Calculations on Ir-193 Mossbauer data on Y3Mg3IrCuAg [P-6, no. 174] with DFT (r2SCAN) yield a Mössbauer quadrupole splitting of iridium of 4.55 mm/s, an EFG Vzz (Ir) of 29.5 ×10²¹ V/m² and a quadrupole asymmetry parameter for iridium of 0.00.
Calculations on the 193Ir Mössbauer spectrum of Y7Ir2Bi2 [Imm2] with DFT (r2SCAN) yield a Mössbauer quadrupole splitting of iridium of -4.10 mm/s, an EFG Vzz (Ir) of -23.4 ×10²¹ V/m² and a quadrupole asymmetry parameter for iridium of 0.94.
With DFT (r2SCAN), we obtain for Ir-193 Mossbauer data on ZrNiIr [P6_3/mmc, no. 194] a Mössbauer quadrupole splitting of iridium of -3.57 mm/s, an EFG Vzz (Ir) of -23.1 ×10²¹ V/m² and a quadrupole asymmetry parameter for iridium of 0.00.
Calculations on the 193Ir Mössbauer spectrum of SrCaIrSi [R3m] with r2SCAN+rVV10 yield a Mössbauer quadrupole splitting of iridium of 2.83 mm/s, an EFG Vzz (Ir) of 18.4 ×10²¹ V/m² and a quadrupole asymmetry parameter for iridium of 0.00.
With DFT (r2SCAN), we obtain for Au-197 Mossbauer data on Ag5Au2Sn [Pbam, no. 55] a Mössbauer quadrupole splitting of gold of -0.42 mm/s, an EFG Vzz (Au) of -3.86 ×10²¹ V/m² and a quadrupole asymmetry parameter for gold of 0.33.
Calculations on the 193Ir Mössbauer spectrum of YIrGa4 [Cmcm] with DFT (r2SCAN) yield a Mössbauer quadrupole splitting of iridium of 1.93 mm/s, an EFG Vzz (Ir) of 12.2 ×10²¹ V/m² and a quadrupole asymmetry parameter for iridium of 0.36.
Calculations on Ir-193 Mossbauer data on Mg3Ir2Ga [Fd-3m, no. 227] with DFT (r2SCAN) yield a Mössbauer quadrupole splitting of iridium of -2.57 mm/s, an EFG Vzz (Ir) of -16.7 ×10²¹ V/m² and a quadrupole asymmetry parameter for iridium of 0.00.
Calculations on Au-197 Mossbauer data on KAuCO3 [Ibca, no. 73] with DFT (r2SCAN) yield a Mössbauer quadrupole splitting of gold of -2.30 mm/s, an EFG Vzz (Au) of -21.0 ×10²¹ V/m² and a quadrupole asymmetry parameter for gold of 0.44.
Calculations on the 197Au Mössbauer spectrum of Sr2Au4Zn2Ga [I4/mmm] with DFT (r2SCAN) yield a Mössbauer quadrupole splitting of gold of -2.88 mm/s, an EFG Vzz (Au) of -27.1 ×10²¹ V/m² and a quadrupole asymmetry parameter for gold of 0.12.
With DFT (r2SCAN), we obtain for Au-197 Mossbauer data on La2Pt3AuZn4 [P-4m2, no. 115] a Mössbauer quadrupole splitting of gold of 1.30 mm/s, an EFG Vzz (Au) of 12.2 ×10²¹ V/m² and a quadrupole asymmetry parameter for gold of 0.00.
With DFT (r2SCAN), we obtain for Au-197 Mossbauer data on LaCuAuSn2 [P4/nmm, no. 129] a Mössbauer quadrupole splitting of gold of -1.10 mm/s, an EFG Vzz (Au) of -10.3 ×10²¹ V/m² and a quadrupole asymmetry parameter for gold of 0.00.
Calculations on Ir-193 Mossbauer data on NiCo2IrSe8 [P2/m, no. 10] with DFT (r2SCAN) yield a Mössbauer quadrupole splitting of iridium of 1.22 mm/s, an EFG Vzz (Ir) of 7.15 ×10²¹ V/m² and a quadrupole asymmetry parameter for iridium of 0.83.